r2SCAN molecular dynamics gives the recoil ejection of SiHCl2 from the surface of Si(110), with one H on each top Si atom, then modified (added HCl: 4.8 per nm²) (kick along the outward normal to the group SiHCl2 as a whole, which has 1 Si-Si bond to the surface and whose Si lies 1.91 Å below the highest atom, 1.25 nm² cell at 0 K, one trajectory after a recoil of 4.862 eV) (remark: may be off, as the trajectory didn't conserve energy well) a maximum restoring force on SiHCl$_2$ of 1.97 eV/Å, a vertical displacement of SiHCl$_2$ at maximum force of 1.30 Å, a polar ejection angle θ of SiHCl$_2$ at the moment of escape of 88 °, a tangential translational energy of the SiHCl$_2$ fragment as it breaks free of the surface of 0.26 eV, a rovibrational kinetic energy of SiHCl$_2$ as it clears the surface of 0.09 eV and a lattice kinetic energy as the departing SiHCl$_2$ clears the slab of 0.55 eV.